| compound | space group | functional | computed energy gap [eV] |
|---|---|---|---|
| cubic Rb₂SeI₆ | #225 | HSE | 1.60 |
| rhombohedral CaB₂GeO₆ | #148 | r2SCAN+rVV10 | 5.51 |